Simulation summary

Rb2NaInI2Cl2 (P2/m) by DFT (PBEsol) (remark: doubtful: the cell and its end members may not have kept one structure) => energy of mixing from Rb2NaInI4 and Rb2NaInCl4 in the P2/m structure 40.66 meV/atom
monoclinic Cl3 I1 In1 Na1 Rb2 (#6) by DFT (PBEsol) (remark: doubtful: the cell and its end members may not have kept one structure) => energy of mixing from Rb2NaInI4 and Rb2NaInCl4 in the P2/m structure 9.687 meV/atom